Computed values

Within BEEF-vdW, Y3Ru2In in P4/mmm is found to have an elastic stiffness c33 of 92.74 GPa, an elastic stiffness c44 of 40.39 GPa, a Hill-averaged Poisson ratio of 0.306, a speed of sound (longitudinal, polycrystalline) of 4.256 km s⁻¹, a transverse wave speed c$_T$ in a polycrystalline solid of 2.252 km s⁻¹ and a Debye temperature derived from elastic moduli of 266.0 K.